Simulation summary

[r²SCAN0] CrLi2NaO4 in I-42m, neutral Li antisite on the Cr site, 32-atom cell: calculated gap between filled and empty levels = 1.892 eV, net spin moment of the cell = 3 μB, largest spin moment on one atom = 0.873 μB
[DFT-PBEsol] lead diselenide (PbSe2) in I4/mcm, Lu at the Pb position, 6.25% Lu: calculated gap between filled and empty levels = 0.000 eV
[rVV10] MoW2S5Te in P3m1, neutral missing Mo atom, 36-atom cell (remark: doubtful: the moment doesn't fit the electron count, so bands are partly filled on this k-mesh): calculated gap between filled and empty levels = 0.000 eV
[rVV10] SnSb4Se7 in P-3m1, Li at the Sn position, 1 in 4: calculated gap between filled and empty levels = 0.000 eV